{"compound": "Cs2PdS2", "space_group": "Cmc21", "method": "hybrid DFT (HSE06)", "length of lattice vector a [Å]": 3.711, "cell parameter along the b axis [Å]": 12.71, "c-axis lattice parameter [Å]": 12.85, "volumetric mass density [g cm⁻³]": 4.782, "average nearest-neighbor distance [Å]": 2.827, "shortest interatomic distance d_min [Å]": 2.393}
{"compound": "Ba1 Li2 Mn1 O8 V2", "space_group": "P-3", "system": "neutral interstitial Li, 42-atom cell, chemical potentials of the pure elements", "method": "DFT (PBEsol)", "defect formation enthalpy ΔHf [eV]": 0.22}